Calculated properties

Al1 As1 In1 Sb1 in R3m, no. 160, (11-20) face, d_slab = 4.3 Å by HSE06 hybrid DFT -> calculated smallest direct gap 2.200 eV
Co1 Ge2 Ni3 Si2 in Amm2, no. 38, Ir atom occupying a Co lattice site (IrCo), 1 out of 4 by MACE-MPA-0 (machine-learned potential) -> substitution energy 0.02 eV
Ca1 Ir3 Rh1 Sr1 in R3m, no. 160 by GGA-PBEsol -> density of states within about 0.4 eV of the Fermi level 0.985 states/eV per atom, energy of mixing from Sr2Ir3Rh and Ca2Ir3Rh in the R-3m structure 10.63 meV/atom
LaVO3 (lanthanum vanadite) in R-3c, no. 167, Zr atom occupying a La lattice site (Zr_La), 1 out of 6 by GGA-PBEsol (remark: not the ground state; doubtful) -> density of states within about 0.4 eV of the Fermi level 0.450 states/eV per atom, spin polarisation near the Fermi level 83.34 %, net spin moment of the cell 13 μB, largest spin moment on one atom 1.592 μB